DFT results

Crystal  Functional  Remark  Penetration barrier through the sheet from the most stable site [eV]
one Mo atom on substrate-free monolayer 1H-WS2 with a W-centred vacancy complex that includes all six S neighbours, three from each face  HSE06+rVV10 on r²SCAN+rVV10 geometries  not checked against measurements; the empty opening is metastable; assumes that the spin changes freely; leaving the opening costs more  0.63
one Ru atom on free-standing monolayer 1H-MoS2 with three empty S columns about one ring  rev-vdW-DF2 on r²SCAN+rVV10 geometries  not checked against measurements; assumes that the spin changes freely; leaving the opening costs more  1.10